{"formula": "glaserite-type K3YV2O8", "xc": "DFT-r2SCAN", "magnetic moment per atom [μB per atom]": 0.0}
{"formula": "Co2ReO6", "sg": "P4_2nm, #102", "xc": "r2SCAN+U", "ΔH_f [eV/atom]": -1.5}
{"formula": "LiBO2", "sg": "P21/c", "xc": "r2SCAN+rVV10", "rigidity modulus [GPa]": 42.3, "Young's modulus [GPa]": 105}
{"formula": "VFe2Ni", "sg": "F-43m, #216", "xc": "DFT-r2SCAN", "magnetic moment per atom [μB per atom]": 0.8}
{"formula": "Ruddlesden–Popper SrGd2Fe2O7", "sg": "P4_2/mnm, #136", "xc": "DFT-HSE06", "ΔH_f [eV/atom]": -2.7}
{"formula": "CsHgFeF6", "sg": "F-43m, #216", "xc": "r2SCAN+U", "crystal density [g/cc]": 5.34, "energy above the convex hull of competing phases [meV/atom]": 64}
{"formula": "Cd3Mn2O5", "sg": "R-3m, #166", "xc": "r2SCAN+U", "site magnetic moment (max.) [μ_B]": 4.28, "saturation magnetization [T]": 0.00, "Fermi-level spin polarization magnitude [%]": 0.0, "energetic preference for ferromagnetism over the lowest-lying alternative ordering [meV per magnetic atom]": -35}
{"formula": "ZrVIr6", "sg": "P4/mmm, #123", "xc": "DFT-PBE", "volume per atom [Å^3/atom]": 15}
{"formula": "Pb2YSbO6", "sg": "C2/c, #15", "xc": "DFT-r2SCAN", "ΔH_f [eV/atom]": -2.1}
{"formula": "Cs4CrOsP4", "sg": "C2/m", "xc": "r2SCAN+rVV10", "ΔH_f [eV/atom]": -0.5}
{"formula": "Li2Mg2HfO5", "sg": "C2/m, #12", "xc": "DFT-r2SCAN", "theoretical E_g [eV]": 4.4}
{"formula": "NbO2I", "sg": "Pnma", "xc": "DFT-r2SCAN", "ΔH_f [eV/atom]": -2.2}